La3Mn2As2F7 (Imm2) / PBE / total magnetic moment per atom: 0.00 μB per atom
Na3GaGeO5 (#14) / r2SCANh / formation energy per atom: -2.00 eV per atom
gadolinium tantalum niobium carbide (GdTaNb3C5) (#160) / r2SCAN / bulk modulus B0: 267 GPa
Gd-Mg-Pt compound GdMg4Pt3 (#71) / r2SCAN / formation energy per atom: -0.81 eV per atom
hafnium rhenium phosphide (HfReP) (#189) / r2SCAN / total magnetic moment per atom: 0.00 μB per atom
BaPO3 (#14) / PBE / calculated density: 3.93 g cm⁻³ / E_compound − E_competing phases: 60 meV/atom / cohesion energy: 5.60 eV per atom
VWO2Cl4 (#15) / r2SCAN+U (remark: the magnetic order is undecided) / maximum on-site magnetic moment: 1.43 μB / μ0M: 0.00 T / ferromagnetic stabilization energy relative to the lowest competing magnetic order: -0.9 meV per magnetic atom
LiRuWO6 (P-421m) / r2SCAN+U / calculated density: 6.71 g cm⁻³ / E_compound − E_competing phases: 27 meV/atom
cobalt vanadium selenide (Co3VSe4) (#160) / r2SCAN / total magnetic moment per atom: 0.00 μB per atom
chromium beryllium boride (CrBeB) (#62) / r2SCAN / mean atomic volume: 8.0 Å^3/atom
BaCuGe2O6 (#81) / r2SCAN / mean atomic volume: 15.7 Å^3/atom
rubidium manganese titanium chloride (Rb2MnTiCl6) (#51) / r2SCAN+U+rVV10 / mean atomic volume: 26.1 Å^3/atom
Cu2(OH)F3 (#7) / r2SCANh / maximum on-site magnetic moment: 0.78 μB / μ0M: 0.00 T / ferromagnetic stabilization energy relative to the lowest competing magnetic order: -15 meV per magnetic atom
vanadium indium nitride (V2InN) (#194) / r2SCAN / formation energy per atom: -0.73 eV per atom
silver cobalt fluoride (Ag3CoF6) (#14), transition: Néel / PBE+U linear response / Weiss temperature from linear-response exchange parameters: -30 K
W3ReSi8 (P4/mmm) / r2SCAN / calculated density: 10.01 g cm⁻³ / E_compound − E_competing phases: 37 meV/atom / cohesion energy: 6.03 eV per atom / electronic density of states at the Fermi level N(EF): 0.17 per eV per atom
ThSbSe (P4/nmm) / r2SCAN / total magnetic moment per atom: 0.00 μB per atom
sodium copper zinc selenide (Na2Cu2ZnSe3) (#186) / r2SCAN / mean atomic volume: 20.4 Å^3/atom
thallium uranium oxide (TlUO3) (#221) / r2SCAN / mean atomic volume: 16.2 Å^3/atom
Sc-Sn compound Sc5Sn3 (#193) / PBE / calculated density: 5.11 g cm⁻³ / E_compound − E_competing phases: -100 meV/atom / cohesion energy: 4.45 eV per atom / electronic density of states at the Fermi level N(EF): 0.69 per eV per atom
mercury platinum fluoride (HgPtF6) (#166) / HSE06 / mean atomic volume: 17.1 Å^3/atom
barium strontium copper oxide (Ba3SrCuO5) (#63), double counting: following, kelvin: 600 / PBEsol+DMFT at 600 K, paramagnetic / largest long-lived local moment along one axis in paramagnetic DMFT: 0.8 μB / largest instantaneous local magnetic moment along one axis from DMFT: 0.92 μB
ordered Hf2.5Ti2.5Ni2Os3 (#25) / a learned potential, which relaxed it where DFT didn't / MLIP-optimized volume: 15.47 Å^3/atom / ML-potential formation energy at its own relaxed geometry: -0.583 eV per atom / energy relative to competing phases after MLIP-only relaxation: 36 meV/atom
LiMnBr3 (P6322) / r2SCAN+U+rVV10 / formation energy per atom: -1.41 eV per atom
potassium copper carbide (K3CuC4) (#72) / r2SCAN / electronic part of the relative permittivity at the r²SCAN level: 2.83
Tc3O8Cl2 (#12) / r2SCAN+rVV10 / calculated density: 3.80 g cm⁻³ / E_compound − E_competing phases: 8 meV/atom / cohesion energy: 4.86 eV per atom
hafnium iron boride (HfFeB3) (#63) / r2SCAN / maximum on-site magnetic moment: 2.13 μB / μ0M: 0.00 T / spin polarization ratio at the Fermi energy (absolute value): 0.0 % / ferromagnetic stabilization energy relative to the lowest competing magnetic order: -70 meV per magnetic atom
potassium aluminium sulfate (#147) / HSE06 / computed band gap Eg: 7.94 eV
Tc-Al compound TcAl (#129) / r2SCAN / total magnetic moment per atom: 0.00 μB per atom
PbFeSbBr7 (#2) / r2SCAN+rVV10 / calculated density: 4.97 g cm⁻³ / E_compound − E_competing phases: 49 meV/atom / cohesion energy: 2.86 eV per atom
ThNTe2 (Cmcm) / optB86b-vdW / total magnetic moment per atom: 0.00 μB per atom
barium iron indium oxide (BaFe3InO7) (#149) / r2SCAN / maximum on-site magnetic moment: 3.81 μB / μ0M: 0.00 T / ferromagnetic stabilization energy relative to the lowest competing magnetic order: -328 meV per magnetic atom